r2SCAN+D4 gives Bi3AsTe6 (R3m) a lowest zone-center optical phonon frequency of 11 cm-1 and a highest Γ-point phonon frequency including LO–TO splitting of 175 cm-1.
r2SCAN predicts that Pd3B (Pnma) has a λ⟨ω²⟩ (r2SCAN, with any SOC correction) of 200 meV² and a logarithmic average phonon frequency ω_log of 17.4 meV.
r2SCAN predicts that skutterudite Fe4BaSb12 has a net magnetization of 0.0 μB/atom.
r2SCAN+rVV10 predicts that AuCdCuSiTe4 (I-4) has a lattice contribution to the thermal conductivity at room temperature, maximized over direction (Boltzmann equation, r2SCAN functional) of 0.56 W m⁻¹ K⁻¹.